DFT-r2SCAN run on AlTi7N8 [Fm-3m] finished: volume = 9.3 Å³ per atom
DFT-r2SCAN run on Ta4Ag7Al29 [P4/mmm, no. 123] finished: volume = 16.2 Å³ per atom
r²SCAN+U run on FeAl(BO3)2 [R32, no. 155] finished: volume = 8.5 Å³ per atom
DFT-HSE06 run on Cs2CdSnTe4 [C2/c] finished: calculated band gap = 1.42 eV
r²SCANh run on GaGeSi3As [P212121, no. 19] finished: clamped-ion dielectric permittivity ε(∞) = 11.17, min. optical phonon freq. (Γ point) = 57 cm-1, highest Γ-point phonon frequency including LO–TO splitting = 493 cm-1
DFT-r2SCAN run on Be2GeO4 [Pnma, no. 62] finished: bulk modulus K = 141 GPa
DFT-PBEsol run on Ca2Ta2O6F [Fd-3m, no. 227] finished: calculated density = 6.84 g/cm^3, N(E_F) = 0.18 per eV per atom
linear response in r²SCAN run on In3O2 [R-3m], spin-orbit: if heavy finished: electron-phonon mass enhancement parameter λ = 0.60
DFT-r2SCAN run on Li2Ni9Ga6Ge2 [R-3m] finished: net magnetic moment μ = 0.00 μ_B/atom
Boltzmann equation in r²SCAN+rVV10 run on Pb4MgSe5 [I4], temperature: 300 finished: mean relative phonon linewidth at 300 K (BTE, r2SCAN) = 8.77 %
r²SCAN+rVV10 run on NaZn2Cr2O10H3 [C2/m, no. 12] finished: calculated density = 3.75 g/cm^3, signed distance to the hull of all other phases (positive above) = -29 meV per atom, energy of cohesion = 4.34 eV per atom [measured: NaZn2Cr2O10H3 (phase not stated): density = 3.24 g/cm³ (specific gravity)]
a model fitted to full electron-phonon transport (PBEsol, on bands fitted to HSE06's) run on WSeS [P-3m1, no. 164] finished: p-type PF_max (averaged over directions, model fitted to full electron-phonon matrix elements) = 17 μW/(cm K²)
r²SCAN+D4 run on Li7I8 [C2/m, no. 12] finished: min. optical phonon freq. (Γ point) = 13 cm-1, highest Γ-point phonon frequency including LO–TO splitting = 283 cm-1, minimum eigenvalue of the static dielectric tensor = 14.13
r²SCAN+rVV10 run on Ho3AsSeS [Imm2, no. 44] finished: spectral width of the transparent region above the lowest plasmon frequency = 0.03 eV, hyperbolic bandwidth = 0.00 eV, CIELAB chroma = 40, lightness index L* = 46, CIELAB red–green component = 40, b* = -4
Boltzmann equation in PET-MAD, on a structure that the potential relaxed and DFT didn't run on BiO2 [C2/c], temperature: 300 finished: orientationally averaged κ_ph at T = 300 K from the BTE with MLIP force constants = 4.52 W/(m K), MLIP-BTE lattice thermal conductivity κ_L in the best-conducting direction at 300 K = 6.03 W/(m K), smallest principal value of the MLIP-based BTE lattice thermal conductivity tensor at 300 K = 3.45 W/(m K), max-to-min anisotropy ratio of the phonon thermal conductivity at 300 K from BTE calculations with a machine-learned force field = 1.75, mean lattice contribution to the thermal conductivity at 300 K with all elements monoisotopic (Boltzmann equation, machine-learnt potential) = 4.52 W/(m K), phonon ⟨Γ/ω⟩ at 300 K (MLIP, BTE) = 2.13 %
DFT-PBEsol run on CsHo2Te3 [R3m, no. 160] finished: ratio of the second-smallest to the smallest plasma frequency = 11.1